Q: What does r2SCAN+rVV10 and r2SCAN give for InSbS [C2/m]?
A: The Raman shift of the strongest line is 188 1/cm, the area fraction of the most intense Raman line in per cent is 33, the absolute Raman efficiency of the dominant peak is 5800 ×10⁻⁹ per cm per sr, the total Raman scattering efficiency is 18000 ×10⁻⁹ per cm per sr and the mean ε∞ is 8.23.

Task: estimate the r2SCAN meta-GGA result for MgS (magnesium sulfide) [R3m].
Answer: Raman shift of the strongest line 327 1/cm, area fraction of the most intense Raman line in per cent 38, absolute Raman efficiency of the dominant peak 12 ×10⁻⁹ per cm per sr, total Raman scattering efficiency 31 ×10⁻⁹ per cm per sr and mean ε∞ 3.76
In the lab, MgS (rock-salt, Fm-3m) shows an electronic permittivity of 5.11.

Task: estimate the r2SCAN+rVV10 and r2SCAN result for PrKSiS₄ [P2₁].
Answer: Raman shift of the strongest line 406 1/cm, area fraction of the most intense Raman line in per cent 28, absolute Raman efficiency of the dominant peak 300 ×10⁻⁹ per cm per sr, total Raman scattering efficiency 1000 ×10⁻⁹ per cm per sr and mean ε∞ 4.41

Q: What does r2SCAN meta-GGA give for SnNbCo₂ [Fm3̄m]?
A: The Raman shift of the strongest line is 205 1/cm.

Task: estimate the r2SCAN meta-GGA result for Al₂Mg₂CaN₄ [Cm].
Answer: Raman shift of the strongest line 203 1/cm, area fraction of the most intense Raman line in per cent 20, absolute Raman efficiency of the dominant peak 88 ×10⁻⁹ per cm per sr, total Raman scattering efficiency 440 ×10⁻⁹ per cm per sr and mean ε∞ 4.76

Task: estimate the r2SCAN meta-GGA result for chalcopyrite zinc tin phosphide [I4̄2d].
Answer: Raman shift of the strongest line 305 1/cm, area fraction of the most intense Raman line in per cent 62, absolute Raman efficiency of the dominant peak 8900 ×10⁻⁹ per cm per sr, total Raman scattering efficiency 14000 ×10⁻⁹ per cm per sr and mean ε∞ 10.56
In experiments on it, the electronic permittivity is 8.08 (chalcopyrite, 300 K).

Q: What does r2SCAN meta-GGA give for CdGeN₂ (cadmium germanium nitride) [I4̄2d]?
A: The Raman shift of the strongest line is 571 1/cm, the area fraction of the most intense Raman line in per cent is 75, the absolute Raman efficiency of the dominant peak is 290 ×10⁻⁹ per cm per sr, the total Raman scattering efficiency is 390 ×10⁻⁹ per cm per sr and the mean ε∞ is 6.28.

Q: What does r2SCAN meta-GGA give for Mg3HgO4 [Pmn21]?
A: The Raman shift of the strongest line is 453 1/cm, the area fraction of the most intense Raman line in per cent is 42, the absolute Raman efficiency of the dominant peak is 250 ×10⁻⁹ per cm per sr, the total Raman scattering efficiency is 590 ×10⁻⁹ per cm per sr and the mean ε∞ is 3.81.

Task: estimate the r2SCAN meta-GGA result for Au₂CaO₄ [I4₁/a].
Answer: Raman shift of the strongest line 499 1/cm, area fraction of the most intense Raman line in per cent 70, absolute Raman efficiency of the dominant peak 1800 ×10⁻⁹ per cm per sr, total Raman scattering efficiency 2600 ×10⁻⁹ per cm per sr and mean ε∞ 6.12

Task: estimate the r2SCAN meta-GGA result for melilite-type Be₂Sm₂GeO₇.
Answer: Raman shift of the strongest line 835 1/cm, area fraction of the most intense Raman line in per cent 32, absolute Raman efficiency of the dominant peak 61 ×10⁻⁹ per cm per sr, total Raman scattering efficiency 190 ×10⁻⁹ per cm per sr and mean ε∞ 3.60

Q: What does r2SCAN+rVV10 and r2SCAN give for TeSe₂ [C2]?
A: The Raman shift of the strongest line is 195 1/cm, the area fraction of the most intense Raman line in per cent is 66, the absolute Raman efficiency of the dominant peak is 360000 ×10⁻⁹ per cm per sr, the total Raman scattering efficiency is 550000 ×10⁻⁹ per cm per sr and the mean ε∞ is 15.87.

Task: estimate the r2SCAN+rVV10 and r2SCAN result for LiGaN₄H₈ [P2₁].
Answer: Raman shift of the strongest line 3444 1/cm, area fraction of the most intense Raman line in per cent 16, absolute Raman efficiency of the dominant peak 110 ×10⁻⁹ per cm per sr, total Raman scattering efficiency 670 ×10⁻⁹ per cm per sr and mean ε∞ 2.68

Task: estimate the r2SCAN meta-GGA result for hcp hafnium.
Answer: Raman shift of the strongest line 87 1/cm

Task: estimate the r2SCAN meta-GGA result for AlLaBaO₄ [P2₁2₁2₁].
Answer: Raman shift of the strongest line 211 1/cm, area fraction of the most intense Raman line in per cent 10, absolute Raman efficiency of the dominant peak 23 ×10⁻⁹ per cm per sr, total Raman scattering efficiency 220 ×10⁻⁹ per cm per sr and mean ε∞ 3.84

Task: estimate the r2SCAN+rVV10 and r2SCAN result for Rb₂S₅ (rubidium pentasulfide) [P2₁2₁2₁].
Answer: Raman shift of the strongest line 414 1/cm, area fraction of the most intense Raman line in per cent 31, absolute Raman efficiency of the dominant peak 1600 ×10⁻⁹ per cm per sr, total Raman scattering efficiency 5100 ×10⁻⁹ per cm per sr and mean ε∞ 3.94

Task: estimate the r2SCAN meta-GGA result for CuAgBa₄O₆ [Cmcm].
Answer: Raman shift of the strongest line 532 1/cm, area fraction of the most intense Raman line in per cent 45, absolute Raman efficiency of the dominant peak 10000 ×10⁻⁹ per cm per sr, total Raman scattering efficiency 23000 ×10⁻⁹ per cm per sr and mean ε∞ 5.39